Task: estimate the one-shot HSE06 on r2SCAN+rVV10 orbitals and geometries result for a free-standing α-Al2O3(01-12) slab (corundum, R-3c) with 8 cation layers (indexing cell 4.8 Å × 4.8 Å × 13.0 Å, HF uptake of 2 per 24 Å² per side) (remark: not checked against measurements; sensitive to the arrangement of H; the k-mesh can miss a band edge).
Answer: mean IE of the two faces 10.71 eV, χ (mean of both faces) 2.44 eV and calculated VBM–CBM gap (counting any surface states) 8.27 eV

Q: What does one-shot HSE06 on r2SCAN+rVV10 orbitals and geometries give for a free-standing (011) film of 12 cation layers cut from non-polar orthorhombic (Pbcn) HfO2 (indexed on a 4.9 × 5.7 × 5.2 Å cell, bare) (remark: this method missed its lab check; the k-mesh can miss a band edge)?
A: The ionization energy (IE) from the bulk VBM to the mean vacuum level of the two faces is 8.76 eV.